formula	space group	functional	B0 [GPa]
monoclinic FeCoPd4Ni10	C2/m, #12	SevenNet-0 (machine-learned potential)	186